Calculated properties

With HSE06, we obtain for MgPt2In (space group P4/mmm) a density of states N(E) averaged over approximately E<sub>F</sub> ± 0.4 eV of 0.224 states/eV per atom.